Calculated properties

formula, case, functional, remark, result
oxygen interstitial near the heterointerface of an amorphous Al2O3 film on amorphous InGaZn4O7, "5.1 Å from interface 1 in a-Al2O3, bonded to 3 Al for q = 0 and to 3 Al for q = -2", HSE06, one site in one model; the defect moves or rebonds away from this site; this method missed its lab check, transition level above valence band of amorphous InGaZn4O7 (0/-1) 1.89 eV; transition level below conduction band of amorphous InGaZn4O7 (0/-1) 0.58 eV; transition level above valence band of amorphous Al2O3 (0/-1) 2.04 eV; transition level below conduction band of amorphous Al2O3 (0/-1) 3.40 eV
N replacing O near the interface of an amorphous HfO2 layer on amorphous InGaZn4O7, "6.5 Å deep in the a-InGaZn4O7 layer measured from interface 2, bonded to 1 Ga, 1 In and 2 Zn", HISS, one site in one model; a metastable level in HSE06; includes a wider rearrangement of the stack; not converged with the cell's size; an unsure charge correction; the same calculation in HSE06 missed its lab check, transition level above valence band of amorphous InGaZn4O7 (+4/+3) 2.34 eV; transition level above valence band of amorphous InGaZn4O7 (+3/+2) 2.14 eV